First-principles data

* indium orthovanadate-I, S on the O site (site 1 of 5), 1 in every 32 substituted: GAM (remark: doubtful: it includes the strain energy of another functional's geometry) substitution energy E_sub 3.00 eV